Simulation summary

Zr2CS MAX phase in P63/mmc, neutral Zr vacancy, 32-atom cell by PBEsol (remark: doubtful: the average over energy may be far from the value at the Fermi level itself, and can even change the other way) -> DOS near E_F (about ±0.4 eV) 0.261 states/eV per atom
Sr2Pt4CuAl3 in P-4m2, No. 115, nickel substitutional on copper (NiCu), 1/4 substitution by r²SCAN -> DOS near E_F (about ±0.4 eV) 0.462 states/eV per atom
Ti3Sb in I4/mmm, No. 139, silicon substitutional on antimony (SiSb), 1/9 substitution by r²SCAN -> DOS near E_F (about ±0.4 eV) 0.985 states/eV per atom, spin polarization P close to the Fermi level 9.16 %, maximum site-projected spin moment 0.936 μB
Ag2InSe2S in Cc, No. 9, cadmium substitutional on indium (CdIn), 1/6 substitution by N12 -> DOS near E_F (about ±0.4 eV) 0.595 states/eV per atom